Q: What does DD-PBE0 on HSE06 geometries give for the In_{Ga}-Zn_{Ga} associate in wurtzite gallium mononitride (P6₃mc) (charge 0, spin 1/2, about Cs symmetry, nucleus: Ga with 4 N at 1.93 to 1.96 Å, 5.04 Å from the atom with the most spin, mean of 2 alike)?
A: The nuclear quadrupole coupling constant (NQCC) of gallium-69 is -5.56 MHz and the Voronoi atomic spin population ρ is 0.002 electrons.

Q: What does PBEsol on HSE06 geometries give for the Ca_{Ga}-F_{O} associate in beta-gallium sesquioxide (charge +1, spin 1/2, on the O site with 3 Ga at a mean 1.91 Å and the Ga site with 6 O at a mean 2.00 Å, about C1 symmetry, nucleus: Ga with 6 O at 1.94 to 2.08 Å, 4.4 Å from the atom with the most spin)?
A: The nuclear quadrupole coupling constant (NQCC) of gallium-69 is 11.4 MHz and the Voronoi atomic spin population ρ is 0.000 electrons.